Simulation summary

cubic iron palladium nitride Fe3PdN [Pm-3m]
functional: r²SCAN
mean density of states in a window of roughly ±0.2 eV centred on EF: 0.639 states/eV per atom
spin polarization P close to the Fermi level: -78.97 %
max. atomic spin moment ms: 2.809 μB